Calculated properties

alpha-cristobalite SiO2 (101) surface, single silanol coverage 4.9 /nm², reaction O-VO(OiPr)2* + H2O → O-V(OH)2(OiPr)2* (addition across a double bond; following O-H* + VO(OiPr)3 → O-VO(OiPr)2* + iPrOH; the grafted V is bonded to one O of the surface), in-plane supercell area 1.63 nm²; HSE06-D3(BJ)//r²SCAN+rVV10 (remark: not checked against measurements); adsorption energy before reaction, E(adsorbed) − E(separated): -0.72 eV; energy change on going from the separated reactants to the product: 0.42 eV; ΔE_rxn from the separated reactants to the product, at the most favourable site found: 0.30 eV
hydrogen adatom on silicon-precovered rhodium (211) (3.7 × 10¹⁴ Si atoms/cm²), slab cell with a surface area of 1.07 nm²; r²SCAN+rVV10//rev-vdW-DF2 (remark: the same calculation in rev-vdW-DF2 missed its lab check on clean surfaces; the slab's lower magnetic state isn't used); ΔEf (vs. H2(g)): -0.71 eV; adsorption energy penalty vs. the clean surface (positive = weaker binding): -0.03 eV
the reaction SiCl4* → SiCl3* + Cl* on Si-terminated IrSi(011) (axes b < a < c) precovered with 19.1 Ir per nm², 1.57 nm² cell; harmonic transition-state theory on r²SCAN+rVV10//rev-vdW-DF2 (remark: the same calculation in rev-vdW-DF2 missed its lab check on clean surfaces' barriers; the surface itself rearranges; may be too fast, as any rise to the separated fragments isn't counted); log10 of the forward rate constant in s⁻¹ at 200 °C: 9.8; log10 of the forward rate constant in s⁻¹ at 300 °C: 10.2; log10 of the forward rate constant in s⁻¹ at 400 °C: 10.5
gas-phase oxidative addition of SiHCl3 to Ru(tmm)(CO)2 to give RuH(SiCl3)(tmm)(CO)2, tmm: trimethylenemethane; ωB97M-V//ωB97X-D3(BJ) (remark: this method missed its lab check on transition metals' reaction enthalpies; a species has a lower, rearranged form; the bond is only partly broken in the product); enthalpy of reaction at 298 K: -132.4 kJ mol⁻¹; ΔG_rxn (100 °C, 1 bar): -63.8 kJ mol⁻¹; ΔG_rxn (200 °C, 1 bar): -44.7 kJ mol⁻¹; ΔG_rxn (300 °C, 1 bar): -25.7 kJ mol⁻¹; ΔG_rxn (400 °C, 1 bar): -6.8 kJ mol⁻¹
gas-phase formation of ZrClI3 and HCl from ZrCl2I2 and HI by protonolysis; ωB97X-D3(BJ); Δ‡S at 298 K and 1 bar (singlet PES, referenced to separated reactants): -148.3 J/(mol K); zero-point vibrational energy contribution to the enthalpy of activation from separated reactants along the singlet path: -3.0 kJ mol⁻¹
gas-phase formation of GeH(OCH3)3 and H2 from GeH2(OCH3)2 and CH3OH by protonolysis; CCSD(T)//ωB97X-D3(BJ); enthalpy of reaction at 298 K: -41.4 kJ mol⁻¹
Cl/Ge(001)-(2×1), reaction BH3(g) + Cl* → BH2* + HCl(g) (exchange with a surface group; the two bonds swap partners) at a surface Ge atom, in-plane supercell area 2.56 nm²; r²SCAN+rVV10; new B-Ge bond length in the product: 2.11 Å
β-Si3N4(0001) with 6.0 NH2 and 6.0 NH per nm², band of the symmetric Si-N stretch of NH bonded to two Si (mixed with the motion of the slab's own bonds; bend of SiH bonded to two Cl and N; one mode per cell) at the reacting site after the step N-H* + SiHCl3 → N-SiHCl2* + HCl, 1.5 nm² cell; GGA-PBEsol (remark: the product may have lower forms); d_avg of the bonds involved in the stretching mode: 1.731 Å
gas-phase dissociation InBr3(SMe2) → InBr3 + Me2S; CCSD(T)//ωB97X-D3(BJ) (remark: not checked against measurements); bond dissociation energy at 0 K: 1.09 eV
boron nitride (F-43m), Mg-C pair (Mg_B–C_B), ground-state structure at each charge state q; DD-r²SCAN (remark: not checked against measurements); transition level ε(0/2-) measured from the VBM: 6.03 eV; shift per unit pressure of the (0/-2) defect level measured from the valence band edge, ET − EV: 17 meV/GPa; ∂(E_CBM − ε(0/-2))/∂P: -13 meV/GPa
In(OH)2(H2O)-PH2 + H2O2 reaction in water (In–P bond oxidation, cluster model of InP), 1 M etchant, +4 explicit H2O, multi-step oxidation; LC-ωPBE-D3(BJ)/SMD//B3LYP-D4 (remark: this method missed its lab check; B3LYP-D4 and ωB97M-V disagree, so the saddle may be misplaced; the metal has fewer neighbors than in many solids, so may react far more easily than its film; the metal may hold too few waters; ωB97M-V's barriers on metals are below measured ones); activation free energy at 25 °C (largest rise from the reactants or any earlier minimum): 135.7 kJ mol⁻¹; per-bond log10 TST rate (rate in s⁻¹) for 1 M etchant at T = 25 °C: -11.0
amorphous InZnO_x (In/Zn = 2/1), In atom (with a share of the trapped electrons; neighbours O at 2.10, 2.12, 2.15 and 2.16 Å; nearest metal In at 2.80 Å; 2.28 Å from the defect) at an O vacancy (charge 0; the missing O was bonded to 3 In; nearest metals In at 1.7 Å, In at 2.3 Å, In at 2.5 Å, In at 3.0 Å and In at 3.2 Å); HSE06 on r²SCAN geometries (remark: such values missed their lab check, which had only other elements; a learned potential made the glass; the structure isn't a minimum in HSE06; the sign means little, as η is near 1); quadrupole coupling constant C_Q of ¹¹⁵In: -103 MHz; EFG asymmetry parameter η: 0.93
silicon-I, S-Au pair (S_Si–Au_Si), spin state with total moment 2 μB for defect charge +1 and 1 μB for defect charge 0; HISS (remark: the spin is unsure; such barriers missed their lab check, and real ones can be far lower); Marcus barrier for conduction-band electron capture by the +1 charge state: 0.43 eV; Eb (Marcus), hole capture, q = 0: 0.38 eV
bare m-HfO2(-111), reaction ZnEt2 → ZnEt* + Et* (dissociative adsorption), A_cell = 1.31 nm²; r²SCAN+rVV10 (remark: charges from the smooth valence density); transition-state Bader charge of the reacting hafnium atom: 2.60 e; transition-state Bader charge of the reacting oxygen atom: -1.26 e; transition-state Bader charge of the reacting zinc atom: 0.97 e; transition-state Bader charge of the reacting carbon atom: -0.42 e
amorphous Ga2O3, O vacancy holding one H (charge 0; as H on metal; the missing O was bonded to 3 Ga; nearest metals Ga at 1.5 Å, Ga at 2.0 Å, Ga at 3.0 Å, Ga at 3.2 Å and Ga at 3.3 Å); HSE06 on r²SCAN geometries (remark: not checked against measurements; a learned potential made the glass; this form is never the stable one in HSE06); standard deviation of the full EPR spectrum due to In, Ga and H hyperfine splittings: 93.4 mT; RMS field spread σB of the whole In, Ga and H EPR hyperfine pattern about its center of gravity (largest single-nucleus contribution excluded): 43.7 mT; normalized participation ratio of the spin density (~180-atom cell): 0.037
bare Pnma-NiSi(010) (shortest cell edge along b), C atom (bonded to H, 2 C and Mg; one of 5 alike) of adsorbed MgCp2 (with a ligand detached from its metal), adsorbed at a surface density of 0.89 × 10¹⁴ per cm²; r²SCAN+rVV10 (remark: the thin slab distorts; the surface is metastable, as it has a lower form; partly dissociated, with a bond stretched by over 18%; at best metastable, as a reacted form is lower); internuclear distance of the carbon-hydrogen bond: 1.08 Å; d_C-C: 1.42 Å; internuclear distance of the carbon-magnesium bond: 2.36 Å; vertical position with respect to the top non-H surface atom prior to adsorption: 4.6 Å